Calculated properties

compound	symmetry	functional	polycrystalline longitudinal sound velocity [km s⁻¹]	transverse wave speed c_T in a polycrystalline solid [km s⁻¹]	elastic Debye temperature θ_D [K]
perovskite-type Mn4C	Pm-3m	PET-OMat-S (machine-learned potential)	7.329	4.069	610.8